{"compound": "wurtzite GaAs", "space_group": "P63mc", "system": "+1.5% biaxial strain in the (11-20) plane", "method": "DFT-HSE06", "ε⊥ (normal to the (11-20) plane) [%]": -0.722}
{"compound": "BaAuSn", "space_group": "P6_3/mmc, no. 194", "system": "(11-20) biaxial strain, ε = -0.75%", "method": "DFT-r2SCAN", "ε⊥ (normal to the (11-20) plane) [%]": 0.751}
{"compound": "Hf6PtAl2", "space_group": "P-62m, no. 189", "system": "(11-20) biaxial strain, ε = -1%", "method": "DFT-r2SCAN", "ε⊥ (normal to the (11-20) plane) [%]": 0.798}
{"compound": "rhombohedral Bi", "system": "(11-20) biaxial strain, ε = +0.8%", "method": "DFT-r2SCAN", "ε⊥ (normal to the (11-20) plane) [%]": -0.540}
{"compound": "LiNbO2", "space_group": "P6_3/mmc, no. 194", "system": "(11-20) biaxial strain, ε = +0.8%", "method": "DFT-r2SCAN", "ε⊥ (normal to the (11-20) plane) [%]": -0.294}
{"compound": "B2NP", "space_group": "P3m1", "system": "+3% biaxial strain in the (11-20) plane", "method": "DFT-r2SCAN", "ε⊥ (normal to the (11-20) plane) [%]": -1.075}
{"compound": "Al2NP", "space_group": "P3m1", "system": "-0.8% biaxial strain in the (11-20) plane", "method": "DFT-r2SCAN", "ε⊥ (normal to the (11-20) plane) [%]": 0.552}
{"compound": "ScAlN2", "space_group": "P3m1, no. 156", "system": "(11-20) biaxial strain, ε = +2%", "method": "DFT-r2SCAN", "ε⊥ (normal to the (11-20) plane) [%]": -1.610}